| Crystal | Symmetry | Case | Theory | Remark | Calculated E_gap [eV] |
|---|---|---|---|---|---|
| BiTeF | P6_3mc | - | r²SCAN | - | 1.5 |
| Ca2VAsO7 | Cm | uniaxial [100] strain of +1%, laterally clamped | vdW-DF-cx | - | 3.6 |
| InGaAl2P4 | P-42m | +2.4% strain applied along the [001] axis | TM | - | 1.5 |
| RbInO2 | R-3m | cell parameters taken from KInO2 | CAM-B3LYP | - | 7.0 |
| WN | P-62m | - | HSE | - | 0.0 |
| LiBiS2 | R-3m | +0.75% biaxial strain in the (0001) plane | evGW@r2SCAN | - | 2.2 |
| K3Sc2AlSb3H3 | R3 | - | HISS+SOC | - | 2.4 |
| SrTiPd2Al | I-4m2 | cell parameters taken from SrScPd2Al | HSE | - | 0.0 |
| Zn4Se3S | P-43m | - | vdW-DF3-opt2 | - | 1.2 |
| ZrTi3N2 | Amm2 | - | HSE | - | 0.0 |
| KC | Immm | - | GGA-PBEsol | - | 3.2 |
| Mg2Ge2PBi3 | C2 | +6.75% shear strain between [001] and [010] | SOGGA | doubtful: the gap is so narrow that the bands may be crossed or inverted | 0.0 |